Computed values

Compound	Space group	Method	Remark	Alloy formation enthalpy from the P4/mmm parent compounds Ba2ZrSnO6 and Sr2ZrSnO6 [meV per atom]
ordered Ba0.5Sr1.5ZrSnO6	I4mm, tetragonal	DFT-PBEsol	doubtful: the cell and its end members may not have kept one structure	0.241